DFT results

We ran r²SCAN+rVV10 on GaCrSe3 (space group Cmc21) and found that its single-crystal elastic constant C44 is 6.3 GPa, its single-crystal elastic constant C55 is 41.2 GPa and its single-crystal elastic constant C66 is 16.7 GPa.

We ran DFT (r2SCAN) on tetragonal BMgPd2Pt (space group P4/mmm) and found that its single-crystal elastic constant C11 is 267 GPa, its single-crystal elastic constant C12 is 104 GPa, its single-crystal elastic constant C13 is 102 GPa, its single-crystal elastic constant C33 is 343 GPa, its single-crystal elastic constant C44 is 5.6 GPa and its single-crystal elastic constant C66 is 17.4 GPa.

When monoclinic H6NO3P (space group P2_1/c) is calculated with r²SCAN+rVV10, the single-crystal elastic constant C11 is 38.2 GPa, the single-crystal elastic constant C12 is 14.8 GPa, the single-crystal elastic constant C13 is 15.4 GPa, the single-crystal elastic constant C22 is 26.1 GPa, the single-crystal elastic constant C23 is 13.5 GPa and the single-crystal elastic constant C33 is 38.6 GPa.

When monoclinic Ga3Mg4Pt2 (space group C2/m) is calculated with DFT (r2SCAN), the single-crystal elastic constant C46 is -14.2 GPa.

When SbAsS3 (space group Pnma) is calculated with r²SCAN+rVV10 (remark: elastically unstable), the single-crystal elastic constant C44 is -3.7 GPa, the single-crystal elastic constant C55 is 8.4 GPa and the single-crystal elastic constant C66 is 23.4 GPa.

We ran DFT (r2SCAN) on triclinic O14STe4Y2 (space group P-1) and found that its single-crystal elastic constant C45 is -1.1 GPa, its single-crystal elastic constant C46 is 1.9 GPa and its single-crystal elastic constant C56 is -0.3 GPa.

When C14H12CuN8S2 (space group C2/c) is calculated with r²SCAN+rVV10, the single-crystal elastic constant C11 is 19.1 GPa, the single-crystal elastic constant C12 is 14.4 GPa, the single-crystal elastic constant C13 is 12.3 GPa, the single-crystal elastic constant C22 is 36.3 GPa, the single-crystal elastic constant C23 is 14.1 GPa and the single-crystal elastic constant C33 is 22.8 GPa.

We ran DFT (r2SCAN) on tetragonal AsPd2Rh2Sb (space group P4mm) (remark: elastically unstable) and found that its single-crystal elastic constant C11 is 209 GPa, its single-crystal elastic constant C12 is 123 GPa, its single-crystal elastic constant C13 is 118 GPa, its single-crystal elastic constant C33 is 273 GPa, its single-crystal elastic constant C44 is -3.4 GPa and its single-crystal elastic constant C66 is 71.9 GPa.

We ran DFT (r2SCAN) on tetragonal CaGe2PdPt (space group I-4m2) and found that its single-crystal elastic constant C11 is 152 GPa, its single-crystal elastic constant C12 is 52.2 GPa, its single-crystal elastic constant C13 is 85.6 GPa, its single-crystal elastic constant C33 is 157 GPa, its single-crystal elastic constant C44 is 36.2 GPa and its single-crystal elastic constant C66 is 6.5 GPa.

When monoclinic Co2Rh3 (space group C2/m) is calculated with DFT (r2SCAN), the single-crystal elastic constant C46 is 39.4 GPa.

We ran DFT (r2SCAN) on YHf2N3 (space group Immm) and found that its single-crystal elastic constant C44 is 145 GPa, its single-crystal elastic constant C55 is 204 GPa and its single-crystal elastic constant C66 is 150 GPa.

We ran r²SCAN+rVV10 on C4H14F5N2Sc (space group Ibam) and found that its single-crystal elastic constant C44 is 19.6 GPa, its single-crystal elastic constant C55 is 10.8 GPa and its single-crystal elastic constant C66 is 16.3 GPa.